Computed values

* the gas-phase dissociative electron attachment e⁻ + AlH(NH3) → AlH⁻ + NH3: B2GP-PLYP-D3(BJ)//ωB97X-D3(BJ) (remark: not checked against measurements) thermodynamic threshold (T = 0 K) 0.38 eV